Calculated properties

With PET-MAD-S 1.6 (machine-learned potential), we obtain for AgCl7Rb2 (010) in C2/m (10.3 Å film) a surface energy per unit area of 0.14 J/m^2.
With HSE06, we obtain for CuNb5 (110) in P4/mmm (7.0 Å film) (remark: doubtful: it includes the strain energy of another functional's geometry) a surface energy per unit area of 2.36 J/m^2.